Calculated properties

trigonal ordered CdS0.5Se0.5 (space group #156) (P3m1 order with 17% unlike pairs) was studied in MACE-MPA-0 (machine-learned potential), where its volume equals 28 Å3/atom.